| Formula | Space group | System | Theory | Remark | Result |
|---|---|---|---|---|---|
| rock-salt zirconium monocarbide | - | +3% biaxial strain in the (001) plane | r2SCAN | - | out-of-plane (c-axis) ρλ product 34.25 10⁻¹⁶ Ω m²; strain energy 35.09 meV/atom; mean in-plane stress (negative in compression) 13.38 GPa |
| CaRh$_{2}$P$_{2}$ | I4/mmm | on the lattice of BaRh2P2 | PBEsol | - | out-of-plane (c-axis) ρλ product 14.72 10⁻¹⁶ Ω m² |
| AgSn | P$\bar{3}$m1 | - | PBEsol | - | out-of-plane (c-axis) ρλ product 8.228 10⁻¹⁶ Ω m² |
| YNi2B2C | I4/mmm | -3% biaxial strain in the (001) plane, other dimensions held | r2SCAN | - | out-of-plane (c-axis) ρλ product 9.379 10⁻¹⁶ Ω m²; strain energy 29.56 meV/atom; mean in-plane stress (negative in compression) -15.98 GPa |
| Nb$_{2}$VCN$_{2}$ | I4mm | - | r2SCAN | - | out-of-plane (c-axis) ρλ product 9.359 10⁻¹⁶ Ω m² |
| rutile iridium dioxide | - | at 3 GPa | PBEsol | - | out-of-plane (c-axis) ρλ product 15.54 10⁻¹⁶ Ω m² |
| TaWMoC$_{2}$ | R3m | - | r2SCAN | - | out-of-plane (c-axis) ρλ product 14.40 10⁻¹⁶ Ω m² |
| φ-AgIn$_{2}$ | I4/mcm | +0.5% biaxial strain in the (001) plane | PBEsol | - | out-of-plane (c-axis) ρλ product 9.537 10⁻¹⁶ Ω m²; mean in-plane stress (negative in compression) 0.615 GPa |
| dizirconium silicide | I4/mcm | - | r2SCAN | - | out-of-plane (c-axis) ρλ product 12.02 10⁻¹⁶ Ω m² |
| NbTa$_{2}$C$_{3}$ | I4/mmm | on the lattice of ZrTa2C3 | r2SCAN | - | out-of-plane (c-axis) ρλ product 21.92 10⁻¹⁶ Ω m² |
| HfV2N3 | P-3m1 | - | PBEsol | - | out-of-plane (c-axis) ρλ product 7.253 10⁻¹⁶ Ω m² |
| TiMo$_{2}$ | I4/mmm | - | r2SCAN | doubtful | out-of-plane (c-axis) ρλ product 15.10 10⁻¹⁶ Ω m² |
| dihafnium silicide | I4/mcm | - | PBEsol | - | out-of-plane (c-axis) ρλ product 11.18 10⁻¹⁶ Ω m² |
| SrSn$_{2}$Sb$_{2}$ | P$\bar{3}$m1 | on the lattice of SrZn2Sb2 | PBEsol | - | out-of-plane (c-axis) ρλ product 14.69 10⁻¹⁶ Ω m² |
| ordered Zr$_{0.5}$Hf$_{0.5}$C | P$\bar{6}$m2 | - | PBEsol | - | out-of-plane (c-axis) ρλ product 16.98 10⁻¹⁶ Ω m² |
| LaAl$_{2}$Ge$_{2}$ | P$\bar{3}$m1 | - | r2SCAN | - | out-of-plane (c-axis) ρλ product 74.84 10⁻¹⁶ Ω m² |
| tungsten diboride | R$\bar{3}$m | - | PBEsol | - | out-of-plane (c-axis) ρλ product 6.419 10⁻¹⁶ Ω m² |
| Hf$_{2}$Al | I4/mcm | on the lattice of Hf2Ni | PBEsol | - | out-of-plane (c-axis) ρλ product 8.381 10⁻¹⁶ Ω m² |
| rock-salt scandium monoarsenide | - | +2% biaxial strain in the (001) plane, other dimensions held | PBEsol | - | out-of-plane (c-axis) ρλ product 39.11 10⁻¹⁶ Ω m²; strain energy 11.32 meV/atom; mean in-plane stress (negative in compression) 4.348 GPa |
| B2 PdCu | Pm$\bar{3}$m | +1.2% biaxial strain in the (001) plane | PBEsol | - | out-of-plane (c-axis) ρλ product 8.786 10⁻¹⁶ Ω m²; strain energy 1.201 meV/atom; mean in-plane stress (negative in compression) 1.189 GPa |
| Zr2VCN2 | P3m1 | on the lattice of Ti2VCN2 | PBEsol | - | out-of-plane (c-axis) ρλ product 9.577 10⁻¹⁶ Ω m² |
| Pt$_{2}$Ga$_{3}$ | P$\bar{3}$m1 | -0.75% biaxial strain in the (0001) plane | r2SCAN | - | out-of-plane (c-axis) ρλ product 28.47 10⁻¹⁶ Ω m²; strain energy 0.945 meV/atom; mean in-plane stress (negative in compression) -1.242 GPa |
| LaRhSi$_{3}$ | I4mm | - | r2SCAN | - | out-of-plane (c-axis) ρλ product 18.28 10⁻¹⁶ Ω m² |
| PtCuAl$_{3}$ | P3m1 | on the lattice of NiCuAl3 | r2SCAN | - | out-of-plane (c-axis) ρλ product 19.01 10⁻¹⁶ Ω m² |